Task: estimate the rev-vdW-DF2 result for SiH<sub>2</sub>CH<sub>3</sub> adsorbed on Si-terminated CoSi<sub>2</sub>(111) precovered with 4.0 cyclopentadienyl (Cp) per nm² (1.49 nm² of surface per periodic cell) (remark: the layer has a lower arrangement that the search missed).
Answer: shortest Si-Co distance (adsorbate Si, surface Co) 2.27 angstrom, shortest Si_ads–Si_surf distance 2.53 angstrom, shortest H-Si distance (adsorbate H, surface Si) 1.76 angstrom, length of the longest C-H bond within the adsorbed species 1.10 angstrom, C-Si bond length of the adsorbed species 1.90 angstrom and length of the longest Si-H bond within the adsorbed species 1.65 angstrom

Task: estimate the rev-vdW-DF2 result for SiH<sub>2</sub>CH<sub>3</sub> on Co/Si-terminated CoSi(100) + 1.3 iPr-amd/nm² precoverage (1.56 nm² cell, iPr-amd: N,N'-diisopropylacetamidinate).
Answer: shortest Si-Co distance (adsorbate Si, surface Co) 2.28 angstrom, shortest Si_ads–Si_surf distance 2.76 angstrom, shortest H-Co distance (adsorbate H, surface Co) 1.57 angstrom, C-H bond length of the adsorbed species 1.10 angstrom, C-Si bond length of the adsorbed species 1.91 angstrom and length of the longest Si-H bond within the adsorbed species 1.76 angstrom